{"compound": "Ge-O bond cleavage of cluster GeH(SiH₃)₂-OH (modelling SiGe) by aqueous OH⁻", "system": "3 extra explicit H2O, [etchant] = 1 M, associative pathway", "method": "ωB97M-V/SMD//B3LYP-D4", "remark": "this method missed its lab check", "electronic energy ΔE of the prereaction complex referenced to the free reactants [kJ/mol]": -48.3, "electronic energy change from the isolated reactants to the first TS (germanium–oxygen bond formation and hydrogen transfer) [kJ/mol]": -23.8, "adduct-intermediate electronic energy measured from the reactants at infinite separation [kJ/mol]": -41.0, "relative electronic energy of transition state 2 (Ge-O scission and H transfer, separated reactants as zero) [kJ/mol]": -23.4, "ΔEel(separated reactants → product complex) [kJ/mol]": -49.2}
{"compound": "OH⁻ attack on cluster-modeled low-k organosilicate (Si(CH₃)(OH)₂-OSiH₃) in water with Si-O bond rupture", "system": "4 extra explicit H2O, [etchant] = 1 M, associative pathway", "method": "ωB97M-V/SMD//B3LYP-D4", "remark": "this method missed its lab check", "electronic energy ΔE of the prereaction complex referenced to the free reactants [kJ/mol]": -80.9, "electronic energy of transition state 1 (silicon–oxygen bond formation) referenced to the infinitely separated reactants [kJ/mol]": -27.0, "adduct-intermediate electronic energy measured from the reactants at infinite separation [kJ/mol]": -56.3, "Eel(TS2, Si–O cleavage) − Eel(separated reactants) [kJ/mol]": -42.2, "ΔEel(separated reactants → product complex) [kJ/mol]": -83.0}
{"compound": "Ge–Si oxidation by H₂O₂(aq) in SiGe modeled as the Ge(OH)F₂-SiH₃ cluster", "system": "stepwise oxidation mechanism, 3 additional explicit waters, etchant concentration 1 mol/L", "method": "ωB97M-V/SMD//B3LYP-D4", "remark": "this method missed its lab check", "electronic energy ΔE of the prereaction complex referenced to the free reactants [kJ/mol]": -39.2, "electronic energy of the first intermediate relative to the separated reactants (with the bond broken and nothing in its place) [kJ/mol]": -95.9, "second-step (H transfer) transition-state electronic energy relative to the reactants at infinite separation [kJ/mol]": -95.8, "electronic energy of the second intermediate relative to the separated reactants (with the bond broken and nothing in its place) [kJ/mol]": -107.5, "electronic energy of the third transition state relative to the separated reactants (Si-O forms, Si-O breaks and 2 H transfers) [kJ/mol]": -44.8, "electronic energy of the third intermediate relative to the separated reactants (with the bond broken and nothing in its place) [kJ/mol]": -106.6}
{"compound": "the aqueous cleavage of the Si-O bond of Si(C2H5)(CH3)2-OSiH3 (a cluster model of a silylated oxide or low-k film) by F⁻", "system": "3 further explicit waters, etchant at 1 mol/L, associative path", "method": "ωB97M-V/SMD//B3LYP-D4", "remark": "this method missed its lab check", "electronic energy ΔE of the prereaction complex referenced to the free reactants [kJ/mol]": -29.8, "electronic energy of transition state 1 (silicon–fluorine bond formation) referenced to the infinitely separated reactants [kJ/mol]": 16.3, "adduct-intermediate electronic energy measured from the reactants at infinite separation [kJ/mol]": 4.0, "Eel(TS2, Si–O cleavage) − Eel(separated reactants) [kJ/mol]": 9.0, "ΔEel(separated reactants → product complex) [kJ/mol]": -3.2}
{"compound": "oxidation by aqueous H₂O₂ of the Si–Si bond in silicon modeled as a SiF₃–SiH₂SiH₃ cluster", "system": "stepwise oxidation mechanism, 3 additional explicit waters, etchant concentration 1 mol/L", "method": "ωB97M-V/SMD//B3LYP-D4", "remark": "this method missed its lab check", "electronic energy ΔE of the prereaction complex referenced to the free reactants [kJ/mol]": -29.0, "electronic energy of transition state 1 (silicon–oxygen bond formation) referenced to the infinitely separated reactants [kJ/mol]": -26.3, "electronic energy of INT1 (adduct) relative to the isolated reactants [kJ/mol]": -29.7, "second-step (H transfer) transition-state electronic energy relative to the reactants at infinite separation [kJ/mol]": -24.5, "ΔEel(separated reactants → adduct IM2) [kJ/mol]": -30.1, "electronic energy of the third transition state relative to the separated reactants (Si-O forms, Si-Si breaks, O-O breaks and H transfer) [kJ/mol]": 2.8}
{"compound": "aqueous Si–Ge hydrolysis (cluster: Si(GeH₃)₂(OH)-GeH₃, model for: SiGe, reagent: H2O, assisting species: NH₃)", "system": "explicit solvation by 3 extra waters, 1 molar etchant, direct channel, not via an adduct", "method": "ωB97M-V/SMD//B3LYP-D4", "remark": "this method missed its lab check", "electronic energy ΔE of the prereaction complex referenced to the free reactants [kJ/mol]": -46.6, "electronic energy of the first transition state relative to the separated reactants (Si-O forms, Si-Ge breaks and H transfer) [kJ/mol]": 2.2, "electronic energy of the intermediate (bond cleaved, new group on the center) relative to the separated reactants [kJ/mol]": -46.7, "second-step (H transfer) transition-state electronic energy relative to the reactants at infinite separation [kJ/mol]": -23.6, "ΔEel(separated reactants → product complex) [kJ/mol]": -108.8}
{"compound": "acetic acid-induced Al–O scission in Al(OH)₂(H₂O)-OAl(OH)₂(H₂O) (a cluster mimicking Al₂O₃) in aqueous medium", "system": "1 M etchant, 3 more waters treated explicitly, bond from the metal to the incoming group forms first", "method": "ωB97M-V/SMD//B3LYP-D4", "remark": "this method missed its lab check; includes the metal's uptake of water; the metal may hold too few waters; forms with a further bridge, which can be much lower, were left out", "electronic energy ΔE of the prereaction complex referenced to the free reactants [kJ/mol]": -112.1, "electronic energy of transition state 1 (aluminum–oxygen bond formation) referenced to the infinitely separated reactants [kJ/mol]": -96.1, "Eel(TS2, Al–O cleavage) − Eel(separated reactants) [kJ/mol]": -73.9, "ΔEel(separated reactants → product complex) [kJ/mol]": -109.3}
{"compound": "aqueous cleavage of the Si-C bond of SiF3-CH2SiH3 (a cluster model of SiC or SiCO) by water (helped by NH3)", "system": "3 extra explicit H2O, [etchant] = 1 M, associative pathway", "method": "ωB97M-V/SMD//B3LYP-D4", "remark": "this method missed its lab check", "electronic energy ΔE of the prereaction complex referenced to the free reactants [kJ/mol]": -25.2, "electronic energy change from the isolated reactants to the first TS (silicon–oxygen bond formation and hydrogen transfer) [kJ/mol]": -23.4, "adduct-intermediate electronic energy measured from the reactants at infinite separation [kJ/mol]": -92.8, "electronic energy of the second transition state relative to the separated reactants (Si-O forms, Si-C breaks and H transfer) [kJ/mol]": 55.0, "ΔEel(separated reactants → product complex) [kJ/mol]": -181.8}
{"compound": "aqueous Si–Si hydrolysis of the silicon model cluster SiH(SiH₃)₂–SiH₃", "system": "no-adduct direct mechanism, +1 explicit H2O, neat water", "method": "ωB97M-V/SMD//B3LYP-D4", "remark": "this method missed its lab check", "electronic energy ΔE of the prereaction complex referenced to the free reactants [kJ/mol]": -14.6, "ΔEel(separated reactants → product complex) [kJ/mol]": -64.9}
{"compound": "H₃PO₄-mediated Ga–P bond scission in the GaP model cluster Ga(OH)₂(H₂O)-PH₂ in water", "system": "1 M etchant, 6 more waters treated explicitly, bond from the metal to the incoming group forms first", "method": "ωB97M-V/SMD//B3LYP-D4", "remark": "this method missed its lab check; includes the metal's uptake of water; the metal may hold too few waters", "electronic energy ΔE of the prereaction complex referenced to the free reactants [kJ/mol]": -93.9, "electronic energy of transition state 1 (gallium–oxygen bond formation) referenced to the infinitely separated reactants [kJ/mol]": -76.2, "first-intermediate electronic energy (after the metal binds a new group other than water, before bond cleavage) referenced to the reactants at infinite separation [kJ/mol]": -118.5, "second-step (H transfer) transition-state electronic energy relative to the reactants at infinite separation [kJ/mol]": -42.9, "electronic energy of the second intermediate (bond intact, new non-water ligand on the metal) relative to separated reactants [kJ/mol]": -102.9, "third-step (Ga–P bond scission) transition-state electronic energy relative to the reactants at infinite separation [kJ/mol]": -101.4}
{"compound": "aqueous cleavage of the Si-O bond of Si(OH)3-OC(O)CH3 (a cluster model of deposited SiO2) by water", "system": "model with 3 extra explicit waters, reacting associatively in pure water", "method": "ωB97M-V/SMD//B3LYP-D4", "remark": "this method missed its lab check", "electronic energy ΔE of the prereaction complex referenced to the free reactants [kJ/mol]": -42.5, "electronic energy of transition state 1 (silicon–oxygen bond formation) referenced to the infinitely separated reactants [kJ/mol]": -21.5, "adduct-intermediate electronic energy measured from the reactants at infinite separation [kJ/mol]": -30.8, "ΔEel(separated reactants → product complex) [kJ/mol]": -62.7}
{"compound": "aqueous oxidation of the Si-Ge bond of SiH2-Ge on an edge of a ten-atom cage cut from silicon and capped with H, as on a (100) face, with Si elsewhere (a cluster model of SiGe) by HO2⁻", "system": "stepwise oxidation mechanism, 3 additional explicit waters, etchant concentration 1 mol/L", "method": "ωB97M-V/SMD//B3LYP-D4", "remark": "this method missed its lab check", "electronic energy ΔE of the prereaction complex referenced to the free reactants [kJ/mol]": -27.3, "electronic energy of transition state 1 (silicon–oxygen bond formation) referenced to the infinitely separated reactants [kJ/mol]": -34.2, "adduct-intermediate electronic energy measured from the reactants at infinite separation [kJ/mol]": -56.8, "relative electronic energy of TS2 (Ge-O forming, Si-Ge breaking, O-O breaking) vs. separated reactants [kJ/mol]": -11.8, "ΔEel(separated reactants → product complex) [kJ/mol]": -441.3}
{"compound": "aqueous oxidation of the Ge-H bond of Ge(GeH3)3-H (a cluster model of germanium) by peracetic acid with HF", "system": "3 extra waters included explicitly, relative to the preassociated etchant at 1 M, single-step oxidation path", "method": "ωB97M-V/SMD//B3LYP-D4", "remark": "this method missed its lab check", "electronic energy ΔE of the prereaction complex referenced to the free reactants [kJ/mol]": -40.6, "ΔEel(separated reactants → product complex) [kJ/mol]": -400.5}
{"compound": "Ge(GeH₃)(OH)₂-GeH₃ + F⁻ reaction in water (Ge-Ge cleavage, Ge cluster model)", "system": "4 extra explicit H2O, [etchant] = 1 M, associative pathway", "method": "ωB97M-V/SMD//B3LYP-D4", "remark": "this method missed its lab check", "electronic energy ΔE of the prereaction complex referenced to the free reactants [kJ/mol]": -51.3, "electronic energy of transition state 1 (germanium–fluorine bond formation) referenced to the infinitely separated reactants [kJ/mol]": -28.7, "electronic energy of INT1 (adduct) relative to the isolated reactants [kJ/mol]": -35.7, "electronic energy of TS2 (Ge–Ge bond cleavage) relative to separated reactants [kJ/mol]": 31.1, "electronic energy of the second intermediate (bond cleaved, new group on the central atom) relative to the separated reactants [kJ/mol]": 28.0, "electronic energy ΔE of the third TS (transfer of H) measured from the isolated reactants [kJ/mol]": 60.3}
{"compound": "cleavage of Si-O in Si(CH₂OH)(OH)₂-OSiH₃ by HF in water, Si(CH₂OH)(OH)₂-OSiH₃ being a cluster model of either a low-k film or a silane monolayer", "system": "3 extra explicit H2O, [etchant] = 1 M, associative pathway", "method": "ωB97M-V/SMD//B3LYP-D4", "remark": "this method missed its lab check", "electronic energy ΔE of the prereaction complex referenced to the free reactants [kJ/mol]": -39.7, "electronic energy of transition state 1 (silicon–fluorine bond formation) referenced to the infinitely separated reactants [kJ/mol]": -25.5, "electronic energy of INT1 (adduct) relative to the isolated reactants [kJ/mol]": -39.5, "electronic energy of TS2 (2 H transfers) relative to the separated reactants [kJ/mol]": -29.0, "ΔEel(separated reactants → adduct IM2) [kJ/mol]": -37.4, "third-step (Si–O bond scission) transition-state electronic energy relative to the reactants at infinite separation [kJ/mol]": -32.7}
{"compound": "water-induced Ge–Si bond scission in aqueous Ge(SiH₃)(OH)₂-SiH₃ (a molecular model of SiGe)", "system": "neat H₂O, direct path not via an adduct, 2 added explicit H₂O", "method": "ωB97M-V/SMD//B3LYP-D4", "remark": "this method missed its lab check", "electronic energy ΔE of the prereaction complex referenced to the free reactants [kJ/mol]": -38.4, "TS1 (Ge–O bond making, Ge–Si bond breaking) ΔEel vs. infinitely separated reactants [kJ/mol]": 115.4, "electronic energy of the intermediate (bond cleaved, new group on the center) relative to the separated reactants [kJ/mol]": 113.7, "electronic energy of TS2 (2 H transfers) relative to the separated reactants [kJ/mol]": 115.9, "ΔEel(separated reactants → product complex) [kJ/mol]": -54.5}
{"compound": "the aqueous cleavage of the Ga-O bond of Ga(OH)2(H2O)-OSn(OH)3 (a cluster model of an oxide of In, Ga, Zn or Sn, such as IGZO or ITO) by oxalic acid", "system": "3 further explicit waters, etchant at 1 mol/L, a path on which the metal first binds the new group", "method": "ωB97M-V/SMD//B3LYP-D4", "remark": "this method missed its lab check; includes the metal's uptake of water; the metal may hold too few waters; forms with a further bridge, which can be much lower, were left out", "electronic energy ΔE of the prereaction complex referenced to the free reactants [kJ/mol]": -176.3, "third-step (Ga–O bond scission) transition-state electronic energy relative to the reactants at infinite separation [kJ/mol]": -176.9}
{"compound": "the aqueous cleavage of the Si-N bond of Si(OH)3-NHSi(OH)3 (a cluster model of silicon nitride) by HF with HCl", "system": "3 further explicit waters, etchant at 1 mol/L, its parts already together, associative path", "method": "ωB97M-V/SMD//B3LYP-D4", "remark": "this method missed its lab check", "electronic energy ΔE of the prereaction complex referenced to the free reactants [kJ/mol]": -69.3, "electronic energy change from the isolated reactants to the first TS (silicon–fluorine bond formation and hydrogen transfer) [kJ/mol]": -65.3, "adduct-intermediate electronic energy measured from the reactants at infinite separation [kJ/mol]": -125.8, "Eel(TS2, Si–N cleavage) − Eel(separated reactants) [kJ/mol]": -108.5, "ΔEel(separated reactants → product complex) [kJ/mol]": -160.5}
{"compound": "wet etching of the Si-N bond in Si(NH₂)₂-NH of the ring cluster Si(NH₂)₂NH(SiH₂NH)₃ (silicon nitride model) by HF and H₃O⁺", "system": "3 extra explicit H2O, [preassociated etchant] = 1 M, associative mechanism", "method": "ωB97M-V/SMD//B3LYP-D4", "remark": "this method missed its lab check", "electronic energy ΔE of the prereaction complex referenced to the free reactants [kJ/mol]": -105.4, "electronic energy of transition state 1 (silicon–oxygen bond formation) referenced to the infinitely separated reactants [kJ/mol]": -100.2, "electronic energy of INT1 (adduct) relative to the isolated reactants [kJ/mol]": -128.2, "electronic energy of TS2 (2 H transfers) relative to the separated reactants [kJ/mol]": -113.6, "ΔEel(separated reactants → adduct IM2) [kJ/mol]": -166.5, "electronic energy change from the separate reactants to transition state 3 (3 hydrogen transfers) [kJ/mol]": -131.7}
{"compound": "the aqueous oxidation of the Si-Si bond of SiH2-Si on an edge of a ten-atom cage cut from silicon and capped with H, as on a (100) face (a cluster model of silicon) by H2O2 with HF", "system": "3 further explicit waters, etchant at 1 mol/L, its parts already together, one-step oxidation", "method": "ωB97M-V/SMD//B3LYP-D4", "remark": "this method missed its lab check", "electronic energy ΔE of the prereaction complex referenced to the free reactants [kJ/mol]": -24.2, "electronic energy of the transition state relative to the separated reactants (2 Si-O bonds form, Si-Si breaks, O-O breaks and 4 H transfers) [kJ/mol]": 74.1, "ΔEel(separated reactants → product complex) [kJ/mol]": -495.8}
{"compound": "H₃PO₄-mediated Cd–Se bond scission in the CdSe model cluster Cd(OH)(H₂O)₂-SeH in water", "system": "explicit solvation by 3 extra waters, 1 molar etchant, direct channel, not via an adduct", "method": "ωB97M-V/SMD//B3LYP-D4", "remark": "this method missed its lab check; includes the metal's uptake of water; the metal may hold too few waters", "electronic energy ΔE of the prereaction complex referenced to the free reactants [kJ/mol]": -139.9, "electronic energy of the transition state relative to the separated reactants (2 Cd-O bonds form and Cd-Se breaks) [kJ/mol]": -84.4, "ΔEel(separated reactants → product complex) [kJ/mol]": -93.2}
{"compound": "oxidation of the Si-H bond of SiH₂(GeH₃)-H (SiGe cluster model) by H₂O₂(aq) with NH₃(aq)", "system": "1 mol dm⁻³ preassociated etchant, 3 further water molecules treated explicitly, oxidation in more than one elementary step", "method": "ωB97M-V/SMD//B3LYP-D4", "remark": "this method missed its lab check", "electronic energy ΔE of the prereaction complex referenced to the free reactants [kJ/mol]": -22.6, "electronic energy of transition state 1 (silicon–oxygen bond formation) referenced to the infinitely separated reactants [kJ/mol]": -0.2, "adduct-intermediate electronic energy measured from the reactants at infinite separation [kJ/mol]": -7.6, "relative electronic energy of TS2 (H-O forming, Si-H breaking, O-O breaking) vs. separated reactants [kJ/mol]": 58.2, "ΔEel(separated reactants → product complex) [kJ/mol]": -448.8}